Simulation summary

RuCo (R3̄m), at p = 9 GPa by DFT-PBEsol => mean atomic volume 11.5 Å^3/atom
Al₅Co₄Fe (P4/mmm) by PET-OMat-S (machine-learned potential) => elastic stiffness constant C44 139.6 GPa, Poisson's ratio (Voigt–Reuss–Hill average) 0.246, isotropic aggregate VP 7.232 km s⁻¹, isotropic aggregate VS 4.199 km s⁻¹, Debye temperature from elastic wave velocities 612.3 K
GaTeS (P2₁/c) by PBEsol+D3(BJ) (remark: doubtful) => mean density of states in a window of roughly ±0.4 eV centred on EF 0.187 states/eV per atom
Mo2Al3 (I4/mmm), -2.4% biaxial strain in the (001) plane by DFT-r2SCAN => mean atomic volume 14.9 Å^3/atom
Au₂LiF₄ (Fd3̄m) by r2SCAN+D3(BJ) => mean density of states in a window of roughly ±0.4 eV centred on EF 1.366 states/eV per atom
ordered Mg₀.₄Hg₀.₆Se (I4̄m2) by DFT-r2SCAN => theoretical minimum direct band gap 0.606 eV
Sn₂AuPt₉ (P4/mmm) by DFT-r2SCAN => mean atomic volume 16.1 Å^3/atom
CoAg2 (I4/mmm) by LDA (VWN) => mean density of states in a window of roughly ±0.2 eV centred on EF 1.146 states/eV per atom, mean Fermi velocity ⟨vF⟩ 2.824 10⁵ m/s, spin polarisation in the vicinity of the Fermi level -75.52 %, largest atomic spin magnetic moment 1.685 μB
C₄H₈N₁₀O₈ (P1̄), (010)-plane biaxial strain: -1.6% by rVV10 (remark: doubtful) => average electron effective mass 4.53 m_0
GaIn₅NAs₅ (Cm), at p = 2 GPa by LAK => mean density of states in a window of roughly ±0.4 eV centred on EF 0.077 states/eV per atom
AlAgMo2O8 (P-3m1) by PET-MAD-S 1.6+D3(BJ) (machine-learned potential) => mean atomic volume 14.0 Å^3/atom
LuZr8 (P6/mmm) by DFT-PBEsol => B0 95 GPa
Co₆TaTi (Fm3̄m) by PET-OMat-S (machine-learned potential) => isotropic aggregate VP 5.831 km s⁻¹, isotropic aggregate VS 3.196 km s⁻¹, Debye temperature from elastic wave velocities 466.6 K
ordered Hf₀.₈Ti₀.₂C (R3̄m) by PET-OMat-S (machine-learned potential) => elastic stiffness constant C44 174.2 GPa, Poisson's ratio (Voigt–Reuss–Hill average) 0.209, isotropic aggregate VP 6.349 km s⁻¹, isotropic aggregate VS 3.851 km s⁻¹, Debye temperature from elastic wave velocities 552.2 K
Ta3Ag (Pm-3n) by PET-MAD-S 1.6 (machine-learned potential) => mean atomic volume 17.8 Å^3/atom
ordered Ga₀.₂₅Al₀.₇₅P (Pmm2) by DFT-PBEsol => mean atomic volume 20.4 Å^3/atom